amorphous InGaZnO4 (cooled at 3 K/ps), Ga atom (bonded to 5 O; to 4 O without the defect; 3.51 Å from the defect) at interstitial H (charge -1; as a hydroxyl; nearest metals Zn at 2.3 Å, Zn at 2.6 Å, Zn at 2.6 Å, In at 2.7 Å and Zn at 2.9 Å) by LAK on r2SCAN geometries (remark: such values missed their lab check; a learned potential made the glass; metals trap two of the electrons, and in HSE06 such forms are almost never as stable as charge +1; includes a lasting rearrangement of the glass) -> quadrupole coupling C_Q of ⁷¹Ga -8.8 MHz